NiAl (CsCl structure) Σ3 (112)[1-10] STGB containing Sn substituted for Al, boundary loaded with 1.24 solute atoms per nm² by RPBE (remark: not checked against measurements) → ΔE_seg, most stable site, referenced to the like site in bulk NiAl (negative for binding) -0.31 eV